Calculated properties

Calculations on an O atom (bonded to 1 Ga and 3 Zn; 2.73 Å from the defect) at an O vacancy holding one H (charge +1; as H on metal; the missing O was bonded to 1 Ga and 3 Zn; nearest metals Ga at 1.9 Å, Zn at 2.0 Å, Zn at 2.5 Å, Zn at 2.6 Å and Zn at 3.5 Å) in amorphous Ga-Zn oxide (Ga:Zn = 1:2) with r²SCAN (remark: such values missed their lab check; a learned potential made the glass) yield a ¹⁷O NMR quadrupolar coupling parameter C_Q of 3.23 MHz and a quadrupolar asymmetry parameter ηQ of 0.44.

Calculations on Zn on the Hf site in hafnon (hafnium silicate) (total magnetic moment 1 μB for q = +1 and 0 μB for q = 0) with HISS (remark: the same atoms are lower as another defect; such values missed their lab check) yield an accepting-mode phonon energy ħΩ for charge state +1, along the +1/0 configuration coordinate of 29 meV, a lattice relaxation energy in charge state 0, starting from the relaxed structure of charge state +1 of 1.63 eV, an electron–phonon coupling strength (Huang–Rhys factor) in charge state 0, from the geometry of charge state +1 of 44, an accepting-mode phonon energy ħΩ for charge state 0, along the +1/0 configuration coordinate of 32 meV and a FWHM at 0 K of the luminescence from electron capture by a centre of charge +1 of 0.61 eV.

With HISS, we obtain for a regular As-As bond near the interface of Al2O3 on As-terminated GaAs(001) (1.0 Å into the GaAs from interface 1, the upper As-terminated (001) face of GaAs against Al2O3, total charge 0, reaction: among the atoms of As-As + HF, a step that breaks As-H and forms As-H) (remark: one path at one site in one model; a more direct path may be much lower; not checked against measurements) a transition-state energy relative to the isolated neutral site and gas-phase HF of -0.23 eV.

Calculations on a vacant P site complexed with Cd on the Ga site in 3C-gallium phosphide (ground-state structure at each charge state q) with HSE06 (remark: not checked against measurements) yield a lowest principal value of the force dipole tensor at defect charge q = -1, Fermi level at the top of the valence band (positive when it dilates the crystal) of -11.9 eV, a middle principal elastic dipole moment at charge -1, Fermi level at VBM (sign convention: positive expands the crystal) of -8.0 eV and a largest elastic dipole eigenvalue at charge -1, Fermi energy at the valence-band maximum (positive if the lattice expands) of 0.1 eV.

Calculations on interstitial Na in NbN [P-6m2] with r²SCAN (remark: a structure wasn't relaxed in its final electronic state) yield a partial charge on sodium from Bader analysis of 0.68 e, a Na magnetic moment of 0 μB, a relaxation volume of 14.0 Å³, a nearest Na–N separation of 1.91 Å and a nearest Na–Nb separation of 2.35 Å.

Calculations on the solution-phase reaction HF + Sc(OH)2(NHScF(OH)(H2O))(H2O) → Sc(OH)2(NH2)(H2O) + ScF2(OH)(H2O) (H2O solvent) (1 molar in pure water, molecules treated as undissociated, explicit solvent omitted) with ωB97M-V/C-PCM//B3LYP-D4 (remark: checked against only a few measurements) yield a Gibbs free energy of reaction at 25 °C of -110.2 kJ mol⁻¹.

Calculations on the reaction Rh(cod)(Cp)* → Rh(cyclo[CCHCHCHCH])(cod)* + H* on Rh(111) precovered with 7.6 O per nm² (1.57 nm² cell, cod: 1,5-cyclooctadiene) with harmonic transition-state theory on r²SCAN+rVV10//rev-vdW-DF2 (remark: the same calculation in rev-vdW-DF2 missed its lab check on clean surfaces' barriers; the layer has a lower arrangement that the search missed; the layer rearranges into a higher form than its reference, and a lower one may exist; the search may have missed a lower arrangement of the layer; any barrier to entering the layer is left out; the slab's lower magnetic state isn't used; may be too fast, as any rise to the separated fragments isn't counted) yield a log10(sr) at 300 °C, with sr the reactive sticking coefficient without blocking by the layer of 0.0.

Calculations on Ti on the Ga site in β-gallium(III) oxide (0 charge state, spin-1/2, at the Ga site with 6 O neighbors at an average distance of 2.00 Å, near-Cs symmetry) with HSE06 yield a total spin population on the Ga atoms of 0.02 electrons, a total spin population on the O atoms of 0.08 electrons and a total spin population on the Ti atoms of 0.90 electrons.

With rev-vdW-DF2, we obtain for C2H6(ads) → C2H5(ads) + H(ads) on Si-terminated Mo5Si3(110) (remark: not checked against measurements) a reaction energy with each species adsorbed separately of -0.28 eV.

Calculations on outward diffusion of O at the Ru/Si-terminated CsCl-type RuSi(110) surface (the most weakly bound atom of an adsorbed layer of 9.6 O atoms/nm² (7 per cell), with the others left on the surface, from its most stable site 2.15 to 4.3 Å deep to that up to 2.15 Å deep) with r²SCAN+rVV10 on rescaled rev-vdW-DF2 geometries (remark: not checked against measurements; the layer reconstructs the surface, and other reconstructions may be lower; a whole plane shifted sideways, so it may depend on the slab's size; the saddle leads to a state with another adatom moved; not the effective barrier, as the route passes a lower minimum that would trap the atom) yield a saddle-point energy relative to the initial site, ZPE not included of 0.72 eV.

With r²SCAN+rVV10//rev-vdW-DF2, we obtain for the reaction N2H4* → 2 NH2* on Ru(10-15) precovered with 5.9 C2H5 per nm² (1.35 nm² cell) (remark: the same calculation in rev-vdW-DF2 missed its lab check on clean surfaces' barriers; the layer has a lower arrangement that the search missed; the layer rearranges into a higher form than its reference, and a lower one may exist; the search may have missed a lower arrangement of the layer; any barrier to entering the layer is left out) an Ea,app (from the gas-phase reactant) of -0.32 eV.

Calculations on zinc blende Al0.75Sc0.25N co-doped with 8.33% Zn and 8.33% Hf on the cation sites (fully relaxed, single Al28Sc12Hf4Zn4N48 SQS) with r²SCAN+rVV10 (remark: not checked against measurements) yield a cell parameter a of 4.554 Å.

With optB88-vdW on rev-vdW-DF2 geometries, we obtain for an ordered monolayer of the amine C4H11N (R-NH2 → RNH2*, R = butyl) on bare Ni(111) (4.81 molecules per nm², 1 per cell) (remark: not checked against measurements; uncertain by about 0.2 μB) a FM slab spin moment difference, coated minus uncoated of -0.2 μB per molecule.

Calculations on nitrogen substituting for oxygen near the interface of amorphous Al2O3 on amorphous In3GaZn2O8 (interface 1, depth 0.1 Å into a-In3GaZn2O8, CN(Al) = 1, CN(Ga) = 1, CN(In) = 1) with HSE06 (remark: one site in one model; a metastable level; the glass itself may hold the carrier; not converged with the cell's size; this method missed its lab check) yield a trap energy ET − EV for the +1/0 transition, with respect to the a-In3GaZn2O8 valence band of 1.54 eV, a conduction band minimum of amorphous In3GaZn2O8 minus the (+1/0) charge transition level of 0.72 eV, a trap energy ET − EV for the +1/0 transition, with respect to the a-Al2O3 valence band of 1.37 eV and a conduction band minimum of amorphous Al2O3 minus the (+1/0) charge transition level of 4.07 eV.

With r²SCAN with HSE06 band edges, we obtain for Be on the Si site in zircon (ZrSiO4) (dopant-favourable growth limit, (Δμ_Be, Δμ_Si) = (-4.85, -7.11) eV with respect to the elements) (remark: not checked against measurements) a formation energy at the VBM for charge state +1 of 3.24 eV, a formation energy at the VBM for charge state 0 of 4.15 eV, a formation energy at the VBM for charge state -2 of 6.98 eV and an energy of defect formation with the Fermi level at the gap centre of 0.53 eV.

Calculations on the formation of Al(N(CH3)2)F* and F* from Al(N(CH3)2)F2* on the NiAl(100) surface terminated by aluminum with rev-vdW-DF2 (remark: this method puts whole depositions too far uphill) yield a reaction energy with each species adsorbed separately of 0.06 eV.